Simulation summary

CaPdAgZn (space group R3m); r2SCAN+SOC; formation energy from the elements -0.42 eV/atom
CaHSBr (space group P63mc, hexagonal), (11-20) surface, 10.8 Å slab; PBEsol; ionization energy 6.10 eV
Zr3CoAl3Sn2 (space group P-62m, hexagonal), (10-10) surface, 6.0 Å slab; PBEsol (remark: doubtful); average DOS within approximately ±0.2 eV of the Fermi level 0.421 states/eV per atom
YScSb (space group P4/nmm, tetragonal); HSE06; average DOS within approximately ±0.2 eV of the Fermi level 0.652 states/eV per atom
Co5Cu2Al7 (space group P4/mmm, tetragonal); AM05; average DOS within approximately ±0.4 eV of the Fermi level 0.423 states/eV per atom
K2OsO2Cl4 (space group I4/mmm, tetragonal), (101) surface, 5.4 Å slab; HSE06; theoretical minimum direct band gap 3.375 eV
B2 RhIn; LDA (VWN); average DOS within approximately ±0.4 eV of the Fermi level 0.517 states/eV per atom
Mn3Pt (space group Pm-3m, cubic), Co_Mn defect, 1 out of 24; r2SCAN (remark: doubtful: the cells may be in different spin or electronic states, so their differences needn't come from the stated change); net μ_spin per cell 80.99 μB
InGa2Te4 (space group I-4, tetragonal), Va_Te^0 defect, pure-element reservoirs, 35-atom supercell; PBEsol; defect formation energy -0.50 eV
RbSb (space group P212121, orthorhombic), (001) surface, 6.4 Å slab; sX-LDA; electron affinity χ 1.51 eV
Cu4GaP10 (space group R3m), neutral P vacancy (site 4 of 4), 30-atom cell; HSE06; average DOS within approximately ±0.4 eV of the Fermi level 0.202 states/eV per atom
VOF2 (space group P1, triclinic), Ga_V defect (site 4 of 4), 1 out of 12; PBEsol; net μ_spin per cell 10 μB; maximum spin magnetic moment on a single atom 1.160 μB
MoPt2Ge3 (space group Pmc21, orthorhombic); PBEsol; theoretical band gap Eg 0.00 eV
V5As3 (space group C2/c), Si substituting for As (next to 2 As and 8 V), 1 in 12; PBEsol (remark: doubtful: the average over energy may be far from the value at the Fermi level itself, and can even change the other way); average DOS within approximately ±0.4 eV of the Fermi level 0.761 states/eV per atom
W2TiSi2C5 (space group P3m1, trigonal), Al_Si defect (site 2 of 2), 1 out of 8; PBEsol; average DOS within approximately ±0.4 eV of the Fermi level 0.375 states/eV per atom
LiMnIrO6 (space group P312, trigonal), (11-20) surface, 5.0 Å slab; HSE06; theoretical band gap Eg 2.02 eV